DFT results

Crystal  System  Method  Remark  Classical barrier for hole capture at charge state +2 (configuration-coordinate diagram) [eV]  Marcus-theory energy barrier to hole capture, initial charge +2 [eV]
baddeleyite-type hafnia  ruthenium interstitial defect, net spin 1 μB at charge +3 and 2 μB at charge +2  DD-r²SCAN  a lower electronic state was found; the spin is unsure; the host also self-traps holes; such barriers missed their lab check, and real ones can be far lower  0.32  0.01